Calculated properties

| crystal | symmetry | case | method | magnetic moment of Mg (at the transition state) [μB] | relaxation volume (at the transition state) [Å³] | shortest Mg-Ti distance (at the transition state) [Å] | shortest Mg-Si distance (at the transition state) [Å] |
|---|---|---|---|---|---|---|---|
| Ti$_5$Si$_3$ | P6$_3$/mcm, #193 | Mg diffusing interstitially | r2SCAN | 0 | 18.7 | 2.32 | 2.85 |